Simulation summary

The etch step (*O)2Si(OH)2 + HCOOH(g) → (*O)Si(OCHO)(OH)2 + *OH (HCOOH breaking the Si-O back bond) on α-quartz SiO2(0001) with a geminal silanol density of 9.7 nm⁻² (1.44 nm² surface cell) was studied in transition-state theory on r2SCAN+rVV10 (remark: this method missed its lab check on barriers), where its log10 of the rate of crossing the barrier in s⁻¹ (from the gas at 1 Torr, per free site, 25 °C) equals -26.3, its log10 of the rate of crossing the barrier in s⁻¹ (from the gas at 1 Torr, per free site, 250 °C) equals -15.0, its log10 of the rate of crossing the barrier in s⁻¹ (from the gas at 1 Torr, per free site, 600 °C) equals -8.9, its log10 of the rate constant of crossing the barrier in s⁻¹ (from the adsorbed state, 25 °C) equals -24.3, its log10 of the rate constant of crossing the barrier in s⁻¹ (from the adsorbed state, 250 °C) equals -9.0 and its log10 of the rate constant of crossing the barrier in s⁻¹ (from the adsorbed state, 600 °C) equals -0.8.

Within transition-state theory on HSE06-D3(BJ)//r2SCAN+rVV10 with a CCSD(T) cluster correction, the reaction SiH3Cl(g) → SiH3* + Cl* (dissociative adsorption) at the two atoms of one dimer (bare Si and bare Si) on Si(001)-(2×1) with all other surface sites capped by H (2.36 nm² surface cell) (remark: r2SCAN+rVV10 missed its lab check on barriers) is found to have a log10 of the rate of crossing the barrier in s⁻¹ (from the gas at 1 Torr, per free site, 400 °C) of 2.4, a log10 of the rate of crossing the barrier in s⁻¹ (from the gas at 1 Torr, per free site, 600 °C) of 2.4, a log10 of the rate of crossing the barrier in s⁻¹ (from the gas at 1 Torr, per free site, 800 °C) of 2.4, a log10 of the rate of crossing the barrier in s⁻¹ (from the gas at 1 Torr, per free site, 1000 °C) of 2.4, a log10 of the rate constant of crossing the barrier in s⁻¹ (from the adsorbed state, 400 °C) of 10.1 and a log10 of the rate constant of crossing the barrier in s⁻¹ (from the adsorbed state, 600 °C) of 10.7.

Within transition-state theory on HSE06-D3(BJ)//r2SCAN+rVV10, the reaction H2O(g) → OH* + H* (dissociative adsorption) at the two atoms of one dimer (bare Ge and bare Ge) on Si(001)-(2×1) with all other surface sites capped by H (2.36 nm² surface cell) (remark: r2SCAN+rVV10 missed its lab check on barriers) is found to have a log10 of the rate of crossing the barrier in s⁻¹ (from the gas at 1 Torr, per free site, 400 °C) of 1.0, a log10 of the rate of crossing the barrier in s⁻¹ (from the gas at 1 Torr, per free site, 600 °C) of 1.3, a log10 of the rate of crossing the barrier in s⁻¹ (from the gas at 1 Torr, per free site, 800 °C) of 1.6, a log10 of the rate of crossing the barrier in s⁻¹ (from the gas at 1 Torr, per free site, 1000 °C) of 1.8, a log10 of the rate constant of crossing the barrier in s⁻¹ (from the adsorbed state, 400 °C) of 7.0 and a log10 of the rate constant of crossing the barrier in s⁻¹ (from the adsorbed state, 600 °C) of 8.1.